DFT results

Within DFT-PBE, LiAg2Cd in Fm-3m, #225 is found to have an electronic DOS in a window of about ±0.4 eV centered on the Fermi energy of 0.299 states/eV per atom. Within DFT-PBEsol, the (100) surface of Ni2GeNb in Pmmn, #59 (4.0-Å-thick slab) is found to have an electronic DOS in a window of about ±0.2 eV centered on the Fermi energy of 1.107 states/eV per atom. Within RPBE, the (100) surface of ZrCuSiAs in P4/nmm, #129 (7.3-Å-thick slab) is found to have a workfunction of 4.40 eV. Within PET-OMat-S (machine-learned potential), the (100) surface of Ga4AlAs4Sb in Imm2, #44 (4.1-Å-thick slab) is found to have a surface energy of 0.44 J/m2. Within revTPSS, the point defect Ni_Pt in Ru2Pt in R32, #155 (doped with 25% nickel) is found to have an electronic DOS in a window of about ±0.4 eV centered on the Fermi energy of 1.113 states/eV per atom. The point defect Si_Ga in 3C-gallium phosphide (1-in-16 replacement) was studied in DFT-PBEsol, where its theoretical largest eigenvalue gap in the neighborhood of the Fermi level equals 1.391 eV and its theoretical E_gap (HOMO-LUMO) equals 0.000 eV. In experiments on undoped GaP (zinc-blende, F-43m), the band gap is 2.3 eV (indirect). Within DFT (LDA), a sheet of AlVSe2Te2 in Pm (1 layer) (remark: doubtful) is found to have a degree of spin polarisation around EF of 36.07 %. Within PET-OMAD-S (machine-learned potential), Ga3Al2As3P2 in Cm, #8 is found to have a K0 of 71 GPa. Within DFT-HSE06, the (11-20) surface of ScInO3 in R-3, #148 (10.7-Å-thick slab) is found to have a theoretical Eg^dir of 3.958 eV. CoAu3 in Pm-3m, #221 was studied in DFT-PBE (remark: not the ground state), where its net magnetization equals 0.48 μB per atom. Rh2CoCu3Ni2 in Fmm2, #42 was studied in PET-OMat-S (machine-learned potential), where its mean atomic volume equals 12.2 Å³ per atom. Within DFT-PBE, the (11-20) surface of ilmenite-type potassium metaantimonate (5.5-Å-thick slab) is found to have an ionisation energy of 6.07 eV. The (111) surface of L12 AlCu3 in Pm-3m (6.4 Å film) was studied in EAM (force field), where its surface energy equals 1.40 J/m2. Within PBE+D3(BJ), a sheet of BiSbSe2Te in R-3m (2 layers) is found to have a mean distance to the closest neighbouring atom of 2.903 Å, a thickness excluding van der Waals radii of 16.84 Å and a mean interlayer spacing ⟨d⟩ of 9.537 Å. The point defect Sc_Fe in Bi2AlFeO6 in R3, #146 (1-in-4 replacement) was studied in DFT-PBEsol (remark: not the ground state), where its energy of substitution equals -6.11 eV. The (110) surface of TiCrN2 in P4/mmm, #123 (4.2-Å-thick slab) was studied in DFT-PBE, where its workfunction equals 3.25 eV. The neutral point defect V_Bi in a sheet of BiSbSeTe2 (35-atom supercell, elemental reference states) was studied in DFT-PBE, where its formation energy equals 2.72 eV. Within PET-OMat-S (machine-learned potential), the point defect Sb_Nb in TaNbS2Se2 in P-6m2, #187 (1-in-4 replacement) (remark: doubtful: it includes the strain energy of another functional's geometry) is found to have an energy of substitution of 4.14 eV. Within revTPSS, hcp lithium in P63/mmc, #194 is found to have an electronic DOS in a window of about ±0.4 eV centered on the Fermi energy of 0.431 states/eV per atom. Within DFT-PBE, the (110) surface of InAl2N3 in Cmc21, #36 (9.8-Å-thick slab) is found to have an electron affinity χ of 3.81 eV. The neutral point defect Mo_i in Mo (molybdenum) in Im-3m, #229 (32-atom supercell, elemental reference states) was studied in DFT-PBEsol (remark: doubtful), where its formation energy equals 8.05 eV. Within DFT-PBEsol, La3Ag2Au2Sn4 in Imm2, #44 is found to have a heat of formation of -0.71 eV per atom. GeSiO4 in Pmn21, #31 was studied in DFT-PBEsol, where its theoretical Eg^dir equals 2.754 eV. Ta3NbS8 in P-3m1, #164 was studied in r²SCAN+D3(BJ), where its mean atomic volume equals 19.4 Å³ per atom. P substituting for C (site 3 of 4) in VSi3C4 in P3m1 (1 in 16) was studied in DFT-PBEsol (remark: doubtful), where its net spin magnetisation per cell equals 2.967 μB. Within DFT-PBE, the (110) surface of hieratite (potassium hexafluorosilicate) (11.5-Å-thick slab) is found to have an electron affinity χ of 1.46 eV. Within SevenNet-0 (machine-learned potential), a neutral O interstitial in tetragonal BaTiO3 in P4mm (30-atom cell, from the pure elements) is found to have a formation energy of 1.53 eV. The (11-20) surface of Pb5S3SeTe in R3m, #160 (8.6-Å-thick slab) was studied in PW91 (remark: doubtful: it includes the strain energy of another functional's geometry), where its surface energy equals 0.32 J/m2. Cs3LaLu2S6 in C2/m, #12 was studied in PET-OMat-S (machine-learned potential), where its heat of formation equals -1.84 eV per atom. A (001) film of Cr (about 10 Å thick, with Fe for the outermost Cr) was studied in WC (remark: doubtful), where its workfunction equals 4.46 eV. Sb substituting for Si in Ni2SiO4 in Fd-3m (1 in 4) was studied in DFT-PBEsol, where its a equals 8.166 Å, its average bond length at the dopant site (4 nearest neighbors) equals 2.003 Å and its relative change in volume per atom equals 5.475 %. Within MACE-MPA-0+D3(BJ) (machine-learned potential), HfZrGe2O8 in I-4m2, #119 is found to have a heat of formation of -2.78 eV per atom.